Simulation summary

When the (110) surface of Sc2NiAg in P4/mmm (9.0 Å film) is calculated with PET-OMat-S (machine-learned potential), the surface energy γ is 1.04 J m-2.
We ran DFT-PBEsol on the (100) surface of YNiAl2 in Cmmm (8.3 Å film) and found that its surface energy γ is 1.63 J m-2.
We ran DFT-PBEsol on Au₅In(110) in P2/m (5.7 Å film) (remark: doubtful: the cells may differ in a second way, such as a distortion that only some of them made, so their differences needn't come from the stated change) and found that its surface energy γ is 0.86 J m-2.
When InAu₃Sn(100) in Pmmn (5.5 Å film) is calculated with BLYP (remark: doubtful: it includes the strain energy of another functional's geometry), the surface energy γ is 0.38 J m-2.
When In₃Ga₂As₃Sb₂(010) in Imm2 (8.7 Å film) is calculated with DFT-PBEsol, the surface energy γ is 0.50 J m-2.
We ran rigid-ion Morse (force field) on Zr₂TiGeO₈(100) in Imm2 (9.9 Å film) and found that its surface energy γ is 1.77 J m-2.
We ran optB88-vdW on Mg₃RhAl₃Si₂(101̄0) in P6̄2m (11.6 Å film) (remark: doubtful: it includes the strain energy of another functional's geometry) and found that its surface energy γ is 0.94 J m-2.
When YZn₂Ge₂(001) in Cmcm (6.0 Å film) is calculated with HISS (remark: doubtful: it includes the strain energy of another functional's geometry), the surface energy γ is 1.22 J m-2.
We ran DFT-r2SCAN on Au₆GeBi₂(101̄0) in P3̄m1 (10.1 Å film) (remark: doubtful: it includes the strain energy of another functional's geometry) and found that its surface energy γ is 0.50 J m-2.
We ran DFT (LDA) on MgIr₂O₆(001) in P4₂/mnm (13.9 Å film) (remark: doubtful: it includes the strain energy of another functional's geometry) and found that its surface energy γ is 3.03 J m-2.
When the (11-20) surface of Sc2ZrN2 in R-3m (9.6 Å film) is calculated with DFT-HSE06 (remark: doubtful: it includes the strain energy of another functional's geometry), the surface energy γ is 2.12 J m-2.
We ran DFT-HSE06 on Nb₅Te(010) in Cmmm (6.9 Å film) (remark: doubtful: it includes the strain energy of another functional's geometry) and found that its surface energy γ is 3.05 J m-2.
When MoRh(110) in P4/mmm (11.5 Å film) is calculated with DFT (LDA) (remark: doubtful: it includes the strain energy of another functional's geometry), the surface energy γ is 3.31 J m-2.
When Ba₂NiP(112̄0) in R3m (8.2 Å film) is calculated with DFT-HSE06 (remark: doubtful: it includes the strain energy of another functional's geometry), the surface energy γ is 0.42 J m-2.
We ran PET-OMat-S (machine-learned potential) on Pb₄Cd₂S₃Se₃(010) in C2/m (12.4 Å film) and found that its surface energy γ is 0.24 J m-2.
When Cd₄SnSe₅(110) in I4/mmm (11.4 Å film) is calculated with DFT-r2SCAN, the surface energy γ is 0.27 J m-2.
We ran r2SCAN+D3(BJ) on Y₂Al₃Si₂(100) in C2/m (19.8 Å film) and found that its surface energy γ is 1.55 J m-2.
We ran HSE12s on HfPdCuSi₂(100) in I4̄m2 (5.6 Å film) (remark: doubtful: it includes the strain energy of another functional's geometry) and found that its surface energy γ is 2.03 J m-2.
We ran DFT-r2SCAN on Na₂HgF₄(010) in C2/m (6.8 Å film) and found that its surface energy γ is 0.47 J m-2.
When PtAgCu₅Al(112̄0) in R3m (8.3 Å film) is calculated with EAM (force field), the surface energy γ is 1.47 J m-2.
When Cs₂RbAsF₆(110) in Fm3̄m (6.6 Å film) is calculated with DFT-r2SCAN, the surface energy γ is 0.15 J m-2.
We ran DFT-PBEsol on FeNiSe₄(010) in P2₁/c (11.6 Å film) and found that its surface energy γ is 0.60 J m-2.
We ran DFT-PBEsol on CoSn₈(101̄0) in P6̄2m (6.9 Å film) and found that its surface energy γ is 0.39 J m-2.
We ran DFT-PBEsol on InAs(001) in P4₂/mnm (6.5 Å film) and found that its surface energy γ is 0.54 J m-2. Experiment gives InAs (F-43m) a surface energy of 0.43 J/m² (single crystal, (110) face, indentation).